Computed values

GAM predicts that trigonal Ga₃InPSb₃ (P3m1, no. 156) (uniaxial strain ∥ [0001]: +1%) has a theoretical electronic band gap of 0.00 eV. HISS predicts that orthorhombic MgCdZn₃O₅ (magnesium cadmium zinc oxide) (Imm2, no. 44) has a theoretical electronic band gap of 3.11 eV. LDA gives monoclinic CuNiO₂ (copper nickel oxide) (C2/m, no. 12) ((001) in-plane biaxial strain of +1%) a theoretical electronic band gap of 0.00 eV. Experimentally, CuNiO2 (phase not stated) has a band gap of 2.4 eV (sol-gel film on p-Si). LDA predicts that zinc-blende aluminium nitride (under 3 GPa pressure) has a theoretical electronic band gap of 3.23 eV. As measured, AlN (zinc blende, F-43m) at ambient pressure has a band gap of 5.34 eV (indirect). LDA predicts that orthorhombic titanium orthosilicate (Cmmm, no. 65) has a theoretical electronic band gap of 1.01 eV. HSE06 gives Li2LaBiTe4 (P2/m) (on the lattice of Li2YBiTe4) a theoretical electronic band gap of 1.69 eV. r2SCAN predicts that tetragonal Pt-Cu-Zn compound PtCu₂Zn₃ (P4/mmm, no. 123) (cell parameters taken from PtAu₂Zn₃) has a theoretical electronic band gap of 0.00 eV. LDA (VWN) gives tetragonal V-Cu-Pd compound VCuPd₂ (P4/mmm, no. 123) a theoretical electronic band gap of 0.00 eV.